First-principles data

## RhPoBr in C2/m
HSE06 with spin-orbit coupling results
E_inv (HSE06, negative for inverted bands): 1.50 eV
Eg (HSE06+SOC): 1.00 eV
topological energy gap from the HSE06 hybrid functional: 0.00 eV

## TlMg2TaO6 in R3
r²SCAN results
CBM effective mass: 0.51 m0

## Tl2Te2Br in Immm
r²SCAN+rVV10 results
E_f: -0.5 eV atom⁻¹

## Hf2WB2 in P4/mbm
r²SCAN results
E_f: -0.6 eV atom⁻¹

## Na3CoC3O3 in P-62m
HSE06 results
calculated direct band gap: 1.46 eV

## AgZnIn4 in I422
r²SCAN results
mass per unit volume: 7.89 g/cm3
energy of cohesion: 2.33 eV atom⁻¹
DOS at the Fermi level: 0.364 per eV per atom

## Y2SeI2 in P-3m1, wavelength: 440, thickness: 10
r²SCAN+rVV10, from the optical spectrum results
conduction-electron plasma energy: 2.04 eV

## 2H-MoSe2
r²SCAN+rVV10 results
mean atomic volume: 21 Å³ per atom

## LiPdCuSi in F-43m
r²SCAN results
decomposition energy (negative if stable): 25 meV atom⁻¹

## RbCu6P2 in P4/mmm
r²SCAN+rVV10 results
total magnetic moment per atom: 0.0 μB per atom

## CsRbPdC2 in P-3m1
r²SCAN+rVV10 results
calculated band-gap energy: 1.8 eV

## Be2Os(CN)6 in Immm
PBEsol results
mean atomic volume: 19 Å³ per atom